Computed values

| Formula | System | Method | Remark | Result |
|---|---|---|---|---|
| clean TiN (100) facet | reaction Mo(MeCp)(CO)2(NO) → O* + C8H7MoNO2* (Mo(MeCp)(CO)2(NO) = dicarbonyl(methylcyclopentadienyl)(nitrosyl)molybdenum) at a full inhibitor layer of bis(dimethylamino)dimethylsilane (bound by SiMe2(NMe2)2 → SiC4H12N* + C2H6N*; 1.1 per nm²), 1.78 nm² cell | r2SCAN+rVV10 | not checked against measurements | reaction energy (from the separated reactants to the adsorbed products) -3.01 eV |
| B3 aluminium antimonide | P_Sb center, neutral, 1e20 defects/cm³ | r2SCAN + T-matrix and Boltzmann transport | this method missed its lab check | mean phonon-defect scattering rate from the mass change alone (0.5 THz) 0.036 ns⁻¹; mean phonon-defect scattering rate from the mass change alone (1 THz) 0.59 ns⁻¹; mean phonon-defect scattering rate from the mass change alone (1.5 THz) 3.7 ns⁻¹; mean phonon-defect scattering rate from the mass change alone (2 THz) 15 ns⁻¹; mean phonon-defect scattering rate from the mass change alone (3 THz) 76 ns⁻¹ |